Calculated properties

Formula	Space group	System	experimental value	Functional	Computed band gap [eV]
Mg₆SSeTe₄	P3m1, No. 156	shear strain of +3.38% between the [0001] and [112̄0] directions	-	mBEEF	2.7
C40 CrSi₂	-	uniaxial strain ∥ [112̄0]: -2%	unstrained CrSi2 (P6222): band gap 0.3 eV (approximate)	r2SCAN50	4.1